Simulation summary

Pb3Sn2SeTe4(100) in No. 139, 4.5 Å slab by PBEsol → electron affinity χ 3.7 eV
RhTeBr in No. 12, nanosheet, 3-layer-thick film by TASK → electron affinity χ 4.0 eV
PbCd3Se2Te2(010) in No. 38, 10.1 Å slab by HSEsol → electron affinity χ 3.5 eV
KAuS3(001) in No. 15, 10.3 Å slab by r2SCAN+D3(BJ)-ATM → electron affinity χ 3.0 eV
InGa3Al2N6(10-10) in No. 157, 14.5 Å slab by LDA → electron affinity χ 4.3 eV
BaAg2GeS4(001) in No. 23, 8.0 Å slab by HLE17 → electron affinity χ 4.3 eV
AsSeCl in No. 12, nanosheet, 3-layer-thick film by HSE12 → electron affinity χ 4.6 eV
RbGeVCl6(11-20) in No. 149, 6.5 Å slab by LDA → electron affinity χ 4.6 eV
TlBr in No. 63, nanosheet, 4-layer-thick film by r2SCAN+rVV10 → electron affinity χ 2.8 eV
CaWO4 in I41/a, (101) surface, 9.5 Å film by r2SCAN → electron affinity χ 1.6 eV
alpha-Ga2O3(0001), 6.7 Å slab by r2SCAN → electron affinity χ 3.6 eV; vs experiment: Ga2O3 (β): electron affinity 4 eV (bulk)
Cd3S2Te(010) in No. 44, 6.4 Å slab by r2SCAN → electron affinity χ 3.9 eV
SnGeO4(100) in No. 47, 7.6 Å slab by PBEsol → electron affinity χ 6.2 eV
Mg5STe4(100) in No. 119, 9.0 Å slab by mBEEF (remark: doubtful: the cells may differ in a second way, such as a distortion that only some of them made, so their differences needn't come from the stated change) → electron affinity χ 3.1 eV
AgZnVO4, slab cut parallel to the (100) plane, about 8 Å thick, with sulfur in place of the outermost oxygen by LDA → electron affinity χ 5.0 eV
SrHgPb(11-20) in No. 186, 5.0 Å slab by rev-vdW-DF2 → electron affinity χ 3.3 eV
BaSI(010) in No. 12, 12.7 Å slab by HSE06 → electron affinity χ 2.5 eV
Cu2SnS3(100) in No. 36, 17.0 Å slab by AM05 → electron affinity χ 4.6 eV
ScNbPt2Sn2(100) in No. 31, 4.4 Å slab by HSE06 → electron affinity χ 3.9 eV
InGa2Al3P6 in C2, (100) surface, 17.6 Å film by r2SCAN → electron affinity χ 4.3 eV
Ag2HgSiSe3Te(010) in No. 8, 12.5 Å slab by HISS+SOC → electron affinity χ 4.5 eV
Y2NiF8(110) in No. 12, 11.0 Å slab by PBEsol → electron affinity χ 3.8 eV
Pb2CdSeTe2(110) in No. 12, 8.3 Å slab by LDA → electron affinity χ 3.8 eV
CsK2Sb(110) in No. 225, 9.1 Å slab by PBEsol → electron affinity χ 2.5 eV; vs experiment: CsK2Sb (cubic, Fm-3m): electron affinity 1.1 eV (p-type)
Pt3TeS4Se in No. 146, nanosheet, 2-layer-thick film by HSE06+D3 (remark: doubtful) → electron affinity χ 3.8 eV
Cs2CaCl2I2(100) in No. 139, 8.1 Å slab by r2SCAN → electron affinity χ 1.1 eV
Rb2LiCrI6 in P-3m1, (10-10) surface, 13.6 Å film by LDA → electron affinity χ 4.1 eV
CaHfO3(10-11) in No. 148, 9.1 Å slab by r2SCAN+D3(BJ) → electron affinity χ 1.2 eV
GaAl3P2Sb2 in Cm, (010) surface, 8.2 Å film by r2SCAN → electron affinity χ 4.1 eV
SrCaMgP2 in Cmc21, (010) surface, 8.2 Å film by r2SCAN → electron affinity χ 1.7 eV
La3AgO6(110) in No. 10, 12.7 Å slab by HSEsol → electron affinity χ 4.0 eV
K4ZnSb2(11-20) in No. 166, 14.8 Å slab by HSE12 → electron affinity χ 2.2 eV